DFT results

## orthorhombic Hf3Zr6O (Cmc2_1, #36)
r2SCAN results
net magnetization: 0.0 μB per atom